Simulation summary

Task: estimate the r²SCAN result for GaFe2Ti (P4/mmm) (remark: doubtful: it relaxed to a cell whose proportions differ from the given one's by over 8%).
Answer: bulk modulus 127 GPa

Task: estimate the GGA-PBEsol result for Hf2Ge (I4/mcm).
Answer: energy of formation -0.72 eV per atom

Task: estimate the SevenNet-l3i5 (machine-learned potential) result for CsCN (R3m).
Answer: energy of formation -0.30 eV per atom
Measurements on CsCN (Pm-3m) find a formation enthalpy of -121 kJ/mol (298.15 K).

Task: estimate the r²SCAN result for TiMoCN (P-3m1).
Answer: volume 10.3 Å³ per atom

Q: What does LDA (VWN) give for Co8Fe2WNb (P-4m2) ((1+1) SL)?
A: The theoretical band gap is 0.00 eV.

Task: estimate the r²SCAN result for IrRuO4 (P21/c) (1 + 1 superlattice).
Answer: density of states within about 0.4 eV of the Fermi level 0.555 states/eV per atom

Task: estimate the TASK result for PtZrSSe3 (Cm).
Answer: theoretical band gap 0.84 eV

Q: What does GGA-PBEsol give for Pb3SeSI2 (Cm) ((1+1) SL)?
A: The energy of formation is -0.64 eV per atom.

Q: What does r²SCAN give for Ni3W (P4/mmm)?
A: The volume is 11.8 Å³ per atom.

Q: What does GGA-PBEsol give for Al3CuRh4 (Pmmm)?
A: The density of states within about 0.4 eV of the Fermi level is 0.414 states/eV per atom.

Q: What does r²SCAN give for Pt2Ni (I4/mmm)?
A: The energy of formation is -0.12 eV per atom.

Task: estimate the HISS result for Al3Ni2CoRu2 (R3m).
Answer: net moment 0.47 μB per atom

Q: What does AM05 give for CVMo (P3m1) ((3+3) SL)?
A: The density of states within about 0.4 eV of the Fermi level is 0.536 states/eV per atom.

Task: estimate the GGA-PBEsol result for CdPbSTe (R3m).
Answer: energy of formation -0.36 eV per atom

Q: What does PET-OMAD-S (machine-learned potential) give for AlLaTe2 (Pm)?
A: The shear modulus (Hill average) is 25.93 GPa, the Young's modulus (Hill average) is 65.89 GPa, the Poisson's ratio (Hill average) is 0.271, the longitudinal speed of sound in a polycrystal is 3.660 km/s, the transverse speed of sound in a polycrystal is 2.053 km/s and the elastic Debye temperature is 222.9 K.

Task: estimate the WC result for Pt4CoNi (P4/mmm) (1 + 1 superlattice).
Answer: density of states within about 0.4 eV of the Fermi level 1.253 states/eV per atom, spin polarisation near the Fermi level -33.62 % and largest spin moment on one atom 1.983 μB

Q: What does r2SCAN+D4 give for GaAlSe3 (Pmm2) ((1+1) SL)?
A: The energy of formation is -0.84 eV per atom.

Task: estimate the MS2 result for TaMoN (P4/nmm) (remark: doubtful: it includes the strain energy of another functional's geometry).
Answer: energy of formation -0.80 eV per atom

Q: What does MS1 give for Y3PSbAs (P4/mmm) ((1+1) SL) (remark: doubtful: the k-mesh, or the interpolation on it, may be too coarse)?
A: The density of states within about 0.4 eV of the Fermi level is 0.096 states/eV per atom.

Task: estimate the OFR2 result for CoW (Pmma) (remark: doubtful: it includes the strain energy of another functional's geometry).
Answer: energy of formation 0.07 eV per atom

Task: estimate the GGA-PBEsol result for SiGe (P21) (2 + 2 superlattice).
Answer: volume 19.2 Å³ per atom

Q: What does DFT-LDA give for MnSe (P63/mmc) (remark: not the ground state)?
A: The density of states within about 0.4 eV of the Fermi level is 0.994 states/eV per atom, the spin polarisation near the Fermi level is -28.37 % and the largest spin moment on one atom is 3.323 μB.

Task: estimate the r2SCAN+D3(BJ) result for Mo2S2SeTe (P3m1).
Answer: volume 20.1 Å³ per atom

Q: What does MACE-MPA-0 (machine-learned potential) give for NbWB4 (R-3m) (2 + 2 superlattice)?
A: The elastic constant C44 is 185.6 GPa, the Poisson's ratio (Hill average) is 0.242, the longitudinal speed of sound in a polycrystal is 7.918 km/s, the transverse speed of sound in a polycrystal is 4.619 km/s and the elastic Debye temperature is 716.7 K.